DFT results

formula & space group & functional & remark & formation energy [eV/atom] \\
\hline
La1 O6 Ru1 Sr2 & R-3, No. 148 & PW91 & not the ground state & -2.47 \\
Ru$_2$CoPtSi$_8$ & P4mm & MACE-MPA-0 (machine-learned potential) & - & -0.38 \\
MgZnO$_2$ & P-4m2 & revTPSS & doubtful: it includes the strain energy of another functional's geometry & -2.01 \\
EuGa$_2$ & P6/mmm & DFT-PBEsol & - & -0.60 \\